| Crystal | Space group | Method | Reaction Gibbs energy ΔG of the OH-to-O step [eV] | ΔG_OH* [eV] | Absolute difference between 1.6 eV and the free energy change of the OH-to-O step [eV] |
|---|---|---|---|---|---|
| KNaSmNbO5 | P4/nmm | r2SCAN | 3.08 | 1.23 | 1.48 |